Calculated properties

* ZrTeHI in R3m, ultrathin sheet, 4 layers thick: DFT-LDA cleavage energy 0.36 J/m2